Simulation summary

crystal, space group, system, functional, remark, result
V₃Ba₂O₉, #4, +0.5% biaxial strain in the (001) plane, PBEsol+DMFT, -, largest paramagnetic-state d-shell local moment at long times 0.993 μB; max. instantaneous d moment 1.578 μB
VWGe4, C2/m, -, PBEsol+DMFT, -, largest paramagnetic-state d-shell local moment at long times 0.260 μB; max. instantaneous d moment 1.877 μB; quasiparticle mass enhancement 1.185
Al₃Co₂Ir, #65, -, PBEsol+DMFT, -, largest paramagnetic-state d-shell local moment at long times 0.192 μB; max. instantaneous d moment 1.334 μB; quasiparticle mass enhancement 1.408
Al₃Nb₂, #43, -, PBEsol+DMFT, -, largest paramagnetic-state d-shell local moment at long times 0.151 μB; max. instantaneous d moment 1.758 μB; quasiparticle mass enhancement 1.113
InRh₂Fe, #123, at 3 GPa, PBEsol+DMFT, -, largest paramagnetic-state d-shell local moment at long times 2.995 μB; max. instantaneous d moment 3.122 μB
Mn₃BeSe₄, #160, -, PBEsol+DMFT, not the ground state, largest paramagnetic-state d-shell local moment at long times 4.808 μB; max. instantaneous d moment 4.828 μB
infinite-layer CuSrO₂, #123, "+1.6% biaxial strain in the (001) plane, other dimensions held", PBEsol+DMFT, -, largest paramagnetic-state d-shell local moment at long times 0.149 μB; max. instantaneous d moment 0.733 μB; quasiparticle mass enhancement 1.496
ZnCoMn₂, #99, at 5 GPa, PBEsol+DMFT, -, largest paramagnetic-state d-shell local moment at long times 3.269 μB; max. instantaneous d moment 3.473 μB